First-principles data

| compound | symmetry | case | functional | remark | calculated band-gap energy [eV] | experiment |
|---|---|---|---|---|---|---|
| MoV$_3$O$_8$ | C2/m | (001) plane strained biaxially by +1.5%, remaining dimensions unchanged | PBEsol | - | 0.00 | - |
| ScCr$_2$ | P6$_3$/mmc | - | r2SCAN | - | 0.00 | - |
| ZrNbCN | R3m | - | LDA | - | 0.00 | - |
| TiSiC2 | R3m | +2% biaxial strain in the (0001) plane | HSEsol | - | 2.08 | - |
| SnGeSSe | - | isolated sheet | HSEsol | - | 1.25 | - |
| InAlPAs | P3m1 | uniaxial [11-20] strain of +1.5% | HSE06@PBE | - | 1.23 | - |
| ZrV$_3$O$_8$ | C2/m | -3% strain along the [010] axis, no transverse cell relaxation | PBEsol | - | 0.00 | - |
| GeZrO$_4$ | P-4m2 | - | PBE | - | 0.95 | - |
| AlB2N3 | C2/m | at 0.5 GPa | r²SCAN+rVV10 | - | 3.42 | - |
| InP | - | (001)-plane biaxial strain: -1% | PBE | - | 0.44 | unstrained InP (cubic (-43m), F-43m): band gap 1.35 eV |
| In$_3$AlN$_3$As | P3m1 | - | PBEsol | - | 0.00 | - |
| 4H-SiC | P6$_3$mc | (0001) plane strained biaxially by +2%, remaining dimensions unchanged | GLLB-SC | - | 3.61 | SiC (4H, P63mc): band gap 3.28 eV (p-type) |
| WMoTe$_4$ | P-6m2 | at a pressure of 4 GPa | GW (G0W0 from PBE) | - | 0.80 | - |
| Y3AlO6 | R3 | +1.6% biaxial strain in the (0001) plane | LDA | - | 4.27 | - |
| SrTiO$_3$ | P6$_3$/mmc | +2% strain along the [1-100] axis, no transverse cell relaxation | HSE06 | - | 3.31 | unstrained SrTiO3 (perovskite): band gap 3.2 eV (indirect, approximate) |
| CoH$_3$ | R-3c | - | r2SCAN | - | 0.17 | - |
| CaNi$_2$P$_2$ | I4/mmm | +3.6% strain along the [001] axis, no transverse cell relaxation | r2SCAN | - | 0.00 | - |
| SnGe$_2$O$_6$ | C2 | (010)-plane biaxial strain: +2% | LDA (VWN) | - | 2.43 | - |
| wurtzite GaAs | - | - | WC | - | 0.36 | GaAs (F-43m): band gap 1.42 eV (300 K, bulk) |
| KNbS3 | R3m | +0.75% uniaxial strain along [0001] | HSE06@PBE | - | 1.45 | - |
| ZrGeSi2O8 | R3m | - | PBE | - | 3.83 | - |
| Al$_2$NP | P3m1 | uniaxial [1-100] strain of +2.4% | PBE0 | doubtful: the step to a band edge, which was taken from another method's bands, may not hold here | 0.00 | - |
| GaN | - | - | HSE06 | - | 2.98 | band gap 3.39 eV (2H, 300 K) |
| CuPt-ordered GaAlAs$_2$ | - | - | HSE06@PBE | - | 1.63 | - |
| V$_2$MoS$_6$ | P4$_2$/mnm | at a pressure of 10 GPa | r²SCAN+rVV10 | - | 0.00 | - |
| Zr$_3$TiSi$_4$ | Pm | uniaxial [010] strain of -1% | PBEsol | - | 0.00 | - |
| ZrO$_2$ | Pca2$_1$ | (100)-plane biaxial strain: +2% | HSE06 | - | 5.35 | unstrained ZrO2 (phase not stated): band gap 6.0 eV (298 K) |
| ScTaO4 | P-4m2 | - | B3LYP | - | 4.46 | - |
| Nb$_2$S$_3$Se | P-3m1 | ordered P-3m1 structure with 20% unlike-atom pairs | GFN1-xTB (tight binding) | - | 0.00 | - |
| ZrS$_2$ | P2$_1$/c | (010) plane strained biaxially by +1.6%, remaining dimensions unchanged | PBE0@PBE | - | 2.38 | unstrained ZrS2 (phase not stated): band gap 1.68 eV (single crystal, 298 K, indirect, E perpendicular to c, optical transmission) |
| ZnSiO$_3$ ilmenite | - | - | HSE06@PBE | - | 5.96 | - |
| ZrPtS$_2$Se$_2$ | P3m1 | [0001]–[1-100] shear strain: +0.75% | HSE06 | - | 0.52 | - |